Calculated properties

formula, symmetry, case, method, number of H atoms inserted per formula unit
tungsten(VI) oxide, "P6cc, no. 184", element: H, the filling of voids (r2SCAN), 0.17